Simulation summary

cubic Mg3ZnO4 (Pm-3m) | PBEsol+D3(BJ) (remark: doubtful: it includes the strain energy of another functional's geometry) | ΔH_f -2.5 eV per atom
hexagonal NbReS4 (P-6m2) | DFT-LDA (remark: doubtful: it includes the strain energy of another functional's geometry) | ΔH_f -1.0 eV per atom
Mg6SSe5 (P3m1) | PET-OMat-S (machine-learned potential) | ΔH_f -1.3 eV per atom
tetragonal Fe2Co3Cu3 (P-4m2) | SevenNet-0 (machine-learned potential) | ΔH_f 0.1 eV per atom
hexagonal AlB7P8 (P-6m2) | PBE+D3(BJ) | ΔH_f 0.1 eV per atom
orthorhombic WCu (Pmma) | SevenNet-l3i5 (machine-learned potential) | ΔH_f 0.3 eV per atom
InN (F-43m) | AM05 | ΔH_f -0.1 eV per atom [experiment: InN (P63mc): formation enthalpy -4.8 kcal/mol (298 K)]
tetragonal InBiGe2P4 (I-4) | PET-OMat-S (machine-learned potential) | ΔH_f 0.1 eV per atom
orthorhombic Ge2TeSe (Pmc2_1) | r2SCAN meta-GGA (remark: doubtful: it includes the strain energy of another functional's geometry) | ΔH_f -0.1 eV per atom
IrNiSi2 (Pmn21) | DFT (PBE) | ΔH_f -0.6 eV per atom
rhombohedral HfTaCN (R3m) | SCAN (remark: doubtful: it includes the strain energy of another functional's geometry) | ΔH_f -1.2 eV per atom
trigonal BaCaSi4 (P-3m1) | r2SCAN+rVV10 | ΔH_f -0.4 eV per atom